Within HSE06, Al$_{\mathrm{Mo}}$ in 2H-molybdenum(IV) telluride in P6$_{3}$/mmc (remark: not checked against measurements) is found to have a zero phonon line (electron capture at charge 0) of 0.79 eV, a relaxation energy (electron capture at charge 0) of 0.16 eV, a mean phonon energy (electron capture at charge 0) of 8 meV, a lower bound on the Huang Rhys factor (electron capture at charge 0) of 19.8, a classical barrier to nonradiative capture (electron capture at charge 0) of 0.61 eV and an emission peak if radiative (electron capture at charge 0) of 0.63 eV.
C$_{\mathrm{i}}$ in zinc-blende GeSi was studied in HSE06 (remark: a lower state may be missing; this method missed its lab check on levels), where its zero phonon line (electron capture at charge +1) equals 0.80 eV, its relaxation energy (electron capture at charge +1) equals 0.14 eV, its mean phonon energy (electron capture at charge +1) equals 49 meV, its lower bound on the Huang Rhys factor (electron capture at charge +1) equals 2.9, its classical barrier to nonradiative capture (electron capture at charge +1) equals 0.75 eV and its emission peak if radiative (electron capture at charge +1) equals 0.65 eV.
Ta$_{\mathrm{i}}$ in h-boron nitride was studied in HSE06 (remark: a lower state may be missing; this method missed its lab check on levels), where its zero phonon line (hole capture at charge 0) equals 2.99 eV, its relaxation energy (hole capture at charge 0) equals 0.50 eV, its mean phonon energy (hole capture at charge 0) equals 112 meV, its lower bound on the Huang Rhys factor (hole capture at charge 0) equals 4.5, its classical barrier to nonradiative capture (hole capture at charge 0) equals 3.10 eV and its emission peak if radiative (hole capture at charge 0) equals 2.49 eV.
Cl on N's site in GaAl7N8 in Cm (an ordered alloy, on the 4b site with 3 Al + 1 Ga neighbours at a mean 1.90 Å) was studied in r2SCAN with HSE06 band edges, where its zero phonon line (hole capture at charge +1) equals 4.28 eV, its relaxation energy (hole capture at charge +1) equals 1.33 eV, its mean phonon energy (hole capture at charge +1) equals 71 meV, its lower bound on the Huang Rhys factor (hole capture at charge +1) equals 18.8, its classical barrier to nonradiative capture (hole capture at charge +1) equals 1.63 eV and its emission width at 300 K (hole capture at charge +1) equals 0.77 eV.
Fe on Mg's site in MgAl2O4 spinel in Fd-3m was studied in HSE06 (remark: this method missed its lab check on levels), where its zero phonon line (electron capture at charge +1) equals 3.78 eV, its relaxation energy (electron capture at charge +1) equals 1.21 eV, its mean phonon energy (electron capture at charge +1) equals 91 meV, its lower bound on the Huang Rhys factor (electron capture at charge +1) equals 13.3, its classical barrier to nonradiative capture (electron capture at charge +1) equals 1.37 eV and its emission peak if radiative (electron capture at charge +1) equals 2.57 eV.
Re$_{\mathrm{Zn}}$ in cubic ZnTe (zinc telluride) in F$\bar{4}$3m was studied in DD-RSH-CAM (remark: a charge may not be stable), where its zero phonon line (hole capture at charge -1) equals 2.33 eV, its relaxation energy (hole capture at charge -1) equals 0.17 eV, its mean phonon energy (hole capture at charge -1) equals 18 meV, its lower bound on the Huang Rhys factor (hole capture at charge -1) equals 9.4, its classical barrier to nonradiative capture (hole capture at charge -1) equals 6.87 eV and its emission peak if radiative (hole capture at charge -1) equals 2.16 eV.
Within HSE06, Fe$_{\mathrm{i}}$ in triclinic HfZrO$_{4}$ (hafnium zirconate) in P$\bar{1}$ (ordered alloy) (remark: a lower state may be missing; this method missed its lab check on levels) is found to have a zero phonon line (hole capture at charge +1) of 3.43 eV, a relaxation energy (hole capture at charge +1) of 0.95 eV, an emission peak if radiative (hole capture at charge +1) of 2.48 eV and an emission width at 300 K (hole capture at charge +1) of 0.63 eV.
Mo$_{\mathrm{i}}$ in 4H-carborundum in P6$_{3}$mc was studied in r2SCAN with HSE06 band edges (remark: a lower state may be missing), where its zero phonon line (hole capture at charge 0) equals 1.98 eV, its relaxation energy (hole capture at charge 0) equals 0.38 eV, its mean phonon energy (hole capture at charge 0) equals 79 meV, its lower bound on the Huang Rhys factor (hole capture at charge 0) equals 4.9, its classical barrier to nonradiative capture (hole capture at charge 0) equals 1.66 eV and its emission width at 300 K (hole capture at charge 0) equals 0.43 eV.
Al$_{\mathrm{W}}$ in 2H-tungsten(IV) selenide in P6$_{3}$/mmc was studied in r2SCAN+rVV10 with HSE06 band edges (remark: the carriers may be the host's own; this method missed its lab check on levels), where its zero phonon line (electron capture at charge 0) equals 0.94 eV, its relaxation energy (electron capture at charge 0) equals 0.07 eV and its emission width at 300 K (electron capture at charge 0) equals 0.14 eV.
Within HSE06, Cl$_{\mathrm{O}}$ in rhombohedral lithium metaniobate in R3c (remark: this method missed its lab check on levels) is found to have a zero phonon line (hole capture at charge 0) of 4.54 eV, a relaxation energy (hole capture at charge 0) of 1.02 eV, a mean phonon energy (hole capture at charge 0) of 83 meV, a lower bound on the Huang Rhys factor (hole capture at charge 0) of 12.3, a classical barrier to nonradiative capture (hole capture at charge 0) of 3.05 eV and an emission peak if radiative (hole capture at charge 0) of 3.52 eV.
Within HSE06, Co$_{\mathrm{B}}$ in zinc-blende boron monophosphide in F$\bar{4}$3m (remark: this method missed its lab check on levels) is found to have a zero phonon line (hole capture at charge -1) of 1.06 eV, a relaxation energy (hole capture at charge -1) of 0.12 eV, a mean phonon energy (hole capture at charge -1) of 78 meV, a lower bound on the Huang Rhys factor (hole capture at charge -1) of 1.6, a classical barrier to nonradiative capture (hole capture at charge -1) of 1.79 eV and an emission peak if radiative (hole capture at charge -1) of 0.93 eV.
Within r2SCAN with HSE06 band edges, C$_{\mathrm{Zr}}$ in tetragonal zirconium(IV) oxide (remark: an unsure finite-size correction) is found to have a zero phonon line (hole capture at charge -4) of 4.07 eV, a relaxation energy (hole capture at charge -4) of 1.03 eV, a mean phonon energy (hole capture at charge -4) of 67 meV, a lower bound on the Huang Rhys factor (hole capture at charge -4) of 15.5, a classical barrier to nonradiative capture (hole capture at charge -4) of 2.24 eV and an emission width at 300 K (hole capture at charge -4) of 0.67 eV.
Bi$_{\mathrm{Ga}}$ in β-gallium sesquioxide in C2/m (Wyckoff letter i, multiplicity 4, bonded to 6 O, mean bond length 2.00 Å) was studied in r2SCAN with HSE06 band edges, where its zero phonon line (hole capture at charge 0) equals 2.12 eV, its relaxation energy (hole capture at charge 0) equals 0.87 eV, its mean phonon energy (hole capture at charge 0) equals 65 meV, its lower bound on the Huang Rhys factor (hole capture at charge 0) equals 13.4, its classical barrier to nonradiative capture (hole capture at charge 0) equals 0.45 eV and its emission width at 300 K (hole capture at charge 0) equals 0.61 eV.
Within r2SCAN with HSE06 band edges, interstitial P in C in Fd-3m (remark: a lower state may be missing) is found to have a zero phonon line (electron capture at charge +1) of 3.68 eV, a relaxation energy (electron capture at charge +1) of 0.14 eV, a mean phonon energy (electron capture at charge +1) of 137 meV, a lower bound on the Huang Rhys factor (electron capture at charge +1) of 1.1, a classical barrier to nonradiative capture (electron capture at charge +1) of 21.68 eV and an emission width at 300 K (electron capture at charge +1) of 0.33 eV.
Within HSE06, interstitial Ni in tetragonal BaTiO3 in P4mm (remark: the perfect host is probably unstable at 0 K; a lower state may be missing; this method missed its lab check on levels) is found to have a zero phonon line (hole capture at charge +1) of 2.73 eV, a relaxation energy (hole capture at charge +1) of 1.44 eV, a mean phonon energy (hole capture at charge +1) of 63 meV, a lower bound on the Huang Rhys factor (hole capture at charge +1) of 22.7, a classical barrier to nonradiative capture (hole capture at charge +1) of 0.29 eV and an emission peak if radiative (hole capture at charge +1) of 1.29 eV.
Within DD-RSH-CAM, Ga$_{\mathrm{Mo}}$ in 2H-moly disulfide in P6$_{3}$/mmc (remark: this method missed its lab check on levels) is found to have a zero phonon line (electron capture at charge 0) of 1.02 eV, a relaxation energy (electron capture at charge 0) of 0.02 eV, an emission peak if radiative (electron capture at charge 0) of 1.00 eV and an emission width at 300 K (electron capture at charge 0) of 0.08 eV.
Sr$_{\mathrm{Hf}}$ in orthorhombic HfO$_{2}$ (hafnium(IV) oxide) in Pca2$_{1}$ was studied in r2SCAN with HSE06 band edges + a polaron self-interaction correction, where its zero phonon line (electron capture at charge -1) equals 4.77 eV, its relaxation energy (electron capture at charge -1) equals 1.37 eV, its mean phonon energy (electron capture at charge -1) equals 65 meV, its lower bound on the Huang Rhys factor (electron capture at charge -1) equals 21.0, its classical barrier to nonradiative capture (electron capture at charge -1) equals 2.10 eV and its emission width at 300 K (electron capture at charge -1) equals 0.76 eV.
Ru$_{\mathrm{i}}$ in wurtzite indium mononitride in P6$_{3}$mc was studied in HSE06 (remark: an unsure finite-size correction; a lower state may be missing; this method missed its lab check on levels), where its zero phonon line (hole capture at charge +2) equals 0.36 eV, its relaxation energy (hole capture at charge +2) equals 0.66 eV, its mean phonon energy (hole capture at charge +2) equals 37 meV and its classical barrier to nonradiative capture (hole capture at charge +2) equals 0.03 eV.
Cu$_{\mathrm{Ti}}$ in rutile titanium(IV) oxide was studied in HSE06 (remark: this method missed its lab check on levels), where its zero phonon line (electron capture at charge -1) equals 2.46 eV, its relaxation energy (electron capture at charge -1) equals 0.85 eV, its mean phonon energy (electron capture at charge -1) equals 80 meV, its lower bound on the Huang Rhys factor (electron capture at charge -1) equals 10.6, its classical barrier to nonradiative capture (electron capture at charge -1) equals 0.76 eV and its emission peak if radiative (electron capture at charge -1) equals 1.61 eV.
C$_{\mathrm{F}}$ in sellaite (magnesium difluoride) was studied in r2SCAN with HSE06 band edges, where its zero phonon line (electron capture at charge +1) equals 5.25 eV, its relaxation energy (electron capture at charge +1) equals 5.33 eV, its mean phonon energy (electron capture at charge +1) equals 28 meV, its lower bound on the Huang Rhys factor (electron capture at charge +1) equals 190.9 and its classical barrier to nonradiative capture (electron capture at charge +1) equals 0.00 eV.
Within r2SCAN+rVV10 with HSE06 band edges, C$_{\mathrm{i}}$ in wurtzite cadmium monosulfide in P6$_{3}$mc (remark: a lower state may be missing) is found to have a zero phonon line (hole capture at charge 0) of 1.41 eV, a relaxation energy (hole capture at charge 0) of 0.53 eV, a mean phonon energy (hole capture at charge 0) of 54 meV, a classical barrier to nonradiative capture (hole capture at charge 0) of 0.37 eV and an emission width at 300 K (hole capture at charge 0) of 0.45 eV.
Cl$_{\mathrm{O}}$ in cubic scandium sesquioxide was studied in r2SCAN with HSE06 band edges (remark: this method missed its lab check on levels), where its zero phonon line (hole capture at charge 0) equals 4.88 eV, its relaxation energy (hole capture at charge 0) equals 1.10 eV, its mean phonon energy (hole capture at charge 0) equals 60 meV, its lower bound on the Huang Rhys factor (hole capture at charge 0) equals 18.2, its classical barrier to nonradiative capture (hole capture at charge 0) equals 3.24 eV and its emission width at 300 K (hole capture at charge 0) equals 0.67 eV.
Hf on Mg's site in MgO in Fm-3m was studied in HSE06, where its zero phonon line (hole capture at charge +1) equals 5.53 eV, its relaxation energy (hole capture at charge +1) equals 1.28 eV, its mean phonon energy (hole capture at charge +1) equals 81 meV, its lower bound on the Huang Rhys factor (hole capture at charge +1) equals 15.8, its classical barrier to nonradiative capture (hole capture at charge +1) equals 3.55 eV and its emission peak if radiative (hole capture at charge +1) equals 4.26 eV.
Cu$_{\mathrm{Al}}$ in sapphire (aluminum(III) oxide) was studied in DD-RSH-CAM (remark: this method missed its lab check on levels), where its zero phonon line (electron capture at charge 0) equals 6.66 eV, its relaxation energy (electron capture at charge 0) equals 1.43 eV, its mean phonon energy (electron capture at charge 0) equals 89 meV, its lower bound on the Huang Rhys factor (electron capture at charge 0) equals 16.1, its classical barrier to nonradiative capture (electron capture at charge 0) equals 4.78 eV and its emission peak if radiative (electron capture at charge 0) equals 5.23 eV.